Simulation summary

[DFT (PBEsol)] Fe3Co in Pmma, (100) face, thickness t = 7.9 Å: vacuum work function = 4.95 eV